{"formula": "Sr2MgGeN", "sg": "P21/m", "xc": "DFT (PBEsol)", "softest optical mode frequency at q = 0 (negative if unstable) [cm^-1]": 46.04}
{"formula": "In4B3P6Sb", "sg": "No. 160", "xc": "DFT (PBEsol)", "softest optical mode frequency at q = 0 (negative if unstable) [cm^-1]": 33.21}